First-principles data

compound; space group; theory; Drude plasma energy ħΩ_p [eV]; r.m.s. Fermi speed [×10⁵ m/s]; figure of merit ρ_0λ [×10⁻¹⁶ Ω m²]; minimum plasma frequency [eV]; highest plasma frequency ω_p in any direction [eV]; best-axis ρλ [×10⁻¹⁶ Ω m²]
AuNi4Y2As3; No. 115; r²SCAN; 3.81; 4.02; 14.8; 2.70; 4.25; 12.2
Hf3Ni2PdAl3; P-62m; r²SCAN; 2.96; 3.87; 23.3; 1.09; 4.90; 9.01
In2ZrSc; No. 65; r²SCAN; 3.39; 4.39; 20.7; 2.21; 4.17; 13.5
Ir2Rh3Mo4; No. 12; r²SCAN; 4.86; 4.50; 10.1; 3.92; 5.29; 8.31